First-principles data

DFT-PBEsol gives a neutral Ge vacancy (next to 1 S, 3 Se and 2 Te) in ordered GeS₀.₄Se₀.₄Te₀.₂ (Cm, monoclinic) (30-atom cell, from the pure elements) a formation energy of 0.51 eV.
r²SCAN+rVV10 gives a neutral vanadium vacancy in VW₂CN₂ (P6̄m2, hexagonal) (24-atom cell, from the pure elements) (remark: doubtful: it includes the strain energy of another functional's geometry) a formation energy of 2.98 eV.
DFT-HSE06 predicts that a neutral Ge vacancy (3-fold site) in Ge₂Si₅C₅ (P3m1, trigonal) (48-atom cell, from the pure elements) (remark: doubtful: it includes the strain energy of another functional's geometry) has a formation energy of 6.31 eV.
revTPSS predicts that a neutral Rh vacancy in Mg₄RhPd₂Ag (R3̄m, rhombohedral) (32-atom cell, from the pure elements) (remark: doubtful: it includes the strain energy of another functional's geometry) has a formation energy of 0.90 eV.
DFT-r2SCAN gives a neutral O vacancy (5-fold site) in Sr₂ScSbO₆ (C2/m, monoclinic) (30-atom cell, from the pure elements) a formation energy of 4.60 eV.
DFT-r2SCAN predicts that a neutral Rh vacancy in BaRhPt₂Ga₄ (R3̄m, rhombohedral) (32-atom cell, from the pure elements) has a formation energy of 0.65 eV.
DFT-HSE06 gives a neutral F vacancy (3-fold site) in AgNi₂GaF₈ (Cmmm, orthorhombic) (24-atom cell, from the pure elements) a formation energy of 5.39 eV.
DFT (LDA) predicts that a neutral Te vacancy (3-fold site) in Ga5As3Te3 (Pmm2) (66-atom cell, from the pure elements) (remark: doubtful: it includes the strain energy of another functional's geometry) has a formation energy of 2.43 eV.
SevenNet-0 (machine-learned potential) gives a neutral Zn vacancy in ordered Mg₀.₈₇₅Zn₀.₁₂₅ (P6̄m2, hexagonal) (48-atom cell, Zn-rich) a formation energy of 0.65 eV.
DFT-PBEsol gives a neutral Ag antisite on the Pt site (site 2 of 3) in Pt₅AgZn₄ (P4/mmm, tetragonal) (40-atom cell, from the pure elements) a formation energy of 0.77 eV.
SCAN+rVV10 gives a neutral Sb vacancy (next to 2 Y) in Ba3YSb3 (C2/c) (28-atom cell, from the pure elements) (remark: doubtful: it includes the strain energy of another functional's geometry) a formation energy of 3.73 eV.
BEEF-vdW gives a neutral W vacancy in D022 WNi₃ (36-atom cell, W-rich) (remark: doubtful: it includes the strain energy of another functional's geometry) a formation energy of 0.67 eV.
r²SCAN+SOC gives a neutral Te vacancy (site 2 of 6) in Cd₅HgTe₆ (P1, triclinic) (24-atom cell, from the pure elements) (remark: doubtful: it includes the strain energy of another functional's geometry) a formation energy of 2.04 eV.
DFT-HSE06 predicts that a neutral N vacancy in Ti₄AuSbN₂ (P6̄m2, hexagonal) (32-atom cell, from the pure elements) (remark: doubtful: it includes the strain energy of another functional's geometry) has a formation energy of 3.80 eV.
PET-OMat-S (machine-learned potential) predicts that a neutral Ti vacancy in TiCrAl₆ (P4/mmm, tetragonal) (32-atom cell, from the pure elements) has a formation energy of 2.36 eV.
DFT-r2SCAN gives a neutral Ti vacancy (site 3 of 4) in Ti₆NbBi (Amm2, orthorhombic) (32-atom cell, from the pure elements) a formation energy of 1.71 eV.
BEEF-vdW predicts that a neutral Ni vacancy (site 1 of 3) in TiNi₇ (P6̄m2, hexagonal) (24-atom cell, Ni-rich) (remark: doubtful: it includes the strain energy of another functional's geometry) has a formation energy of 1.48 eV.
DFT-PBEsol predicts that a neutral C vacancy (site 2 of 4) in Zr₆NbMoC₈ (C2/m, monoclinic) (48-atom cell, from the pure elements) has a formation energy of 0.66 eV.
r²SCAN+rVV10 gives a neutral Cu vacancy in CuHg₂InSe₄ (Cm, monoclinic) (32-atom cell, from the pure elements) a formation energy of 0.63 eV.
MACE-MPA-0 (machine-learned potential) gives a neutral P antisite on the vanadium site (14-fold site) in V₅B₂P (I4/mcm, tetragonal) (32-atom cell, from the pure elements) a formation energy of 1.06 eV.
DFT-HSE06 gives a neutral Zn vacancy (site 1 of 3) in La₂RhAu₃Zn₄ (P4̄m2, tetragonal) (30-atom cell, from the pure elements) (remark: doubtful: it includes the strain energy of another functional's geometry) a formation energy of 0.98 eV.
DFT-HSE06 predicts that a neutral Si vacancy in a sheet of Hf₂SiAsTe₂ (54-atom cell, from the pure elements) (remark: doubtful: it includes the strain energy of another functional's geometry) has a formation energy of 0.92 eV.
DFT-HSE06 predicts that a neutral Pt vacancy in CaPt₄Si₂ (P4₂/mnm, tetragonal) (28-atom cell, from the pure elements) (remark: doubtful: it includes the strain energy of another functional's geometry) has a formation energy of 1.90 eV.
PET-OMat-S (machine-learned potential) predicts that a neutral W antisite on the Al site (site 1 of 2) in WAlN₂ (P3m1, trigonal) (32-atom cell, from the pure elements) has a formation energy of 2.72 eV.